Compound; Symmetry; Functional; Result
Li2In2TeSe3; #5; LAK; calculated minimum direct energy gap 2.253 eV
Hf2Ni; #140; HSE06; DOS within ~0.2 eV of EF 0.421 states/eV per atom